At the PBEsol+DMFT level, a (001)-cut slab of ZrMnGe (around 14 Å in thickness, indices relative to the ordered structure's axes, outermost Zr exchanged for Hf) shows a largest local d moment surviving at long times in the paramagnet of 0.899 μB, a largest equal-time local magnetic moment of any d shell of 2.116 μB and a m*/m$_{band}$ of 1.956.

According to PBEsol+DMFT, an isolated sheet of NbTi$_{2}$Te$_{6}$ (C2/m) (2L) has a largest local d moment surviving at long times in the paramagnet of 0.262 μB, a largest equal-time local magnetic moment of any d shell of 1.770 μB and a m*/m$_{band}$ of 1.176.

According to PBEsol+DMFT, CdCoO2 (P4/mmm) has a largest local d moment surviving at long times in the paramagnet of 2.919 μB and a largest equal-time local magnetic moment of any d shell of 2.933 μB.

According to PBEsol+DMFT, $\mathrm{O_{N}}$ (next to 3 Hf and 3 Ti) in HfZrTi$_{2}$N$_{4}$ (R-3m) (6.25% O doping) has a largest local d moment surviving at long times in the paramagnet of 0.126 μB and a largest equal-time local magnetic moment of any d shell of 1.441 μB.